Calculated properties

Compound & Space group & Functional & Result \\
\hline
Cu2(OH)3Cl & P21/m & r²SCAN+U+rVV10 & electrons per atom (filled shells, Cl 3p) 5.7; band centre from the valence band top (filled shells, Cl 3p) -1.69 eV \\
C$_{12}$H$_{11}$NO$_4$ & #2 & r²SCAN+rVV10 & electrons per atom (filled shells, C 2p) 2.6; band centre from the valence band top (filled shells, C 2p) -5.26 eV; electrons per atom (filled shells, H 1s) 0.7; band centre from the valence band top (filled shells, H 1s) -5.51 eV; electrons per atom (filled shells, O 2p) 4.4; band centre from the valence band top (filled shells, O 2p) -4.12 eV \\
Ba$_3$In$_2$Si$_3$ & #63 & DFT (r2SCAN) & electrons per atom (filled shells, Ba 5p) 5.9; band centre from the Fermi level (filled shells, Ba 5p) -14.08 eV; electrons per atom (filled shells, In 5s) 1.2; band centre from the Fermi level (filled shells, In 5s) -6.13 eV; electrons per atom (filled shells, In 5p) 2.2; band centre from the Fermi level (filled shells, In 5p) -3.60 eV \\
BaCrSe2 & P4/nmm & r²SCAN+rVV10 & electrons per atom (filled shells, Ba 5p) 6.0; band centre from the Fermi level (filled shells, Ba 5p) -14.06 eV; electrons per atom (filled shells, Cr 3d) 4.9; band centre from the Fermi level (filled shells, Cr 3d) -2.44 eV; electrons per atom (filled shells, Se 4p) 5.1; band centre from the Fermi level (filled shells, Se 4p) -3.54 eV \\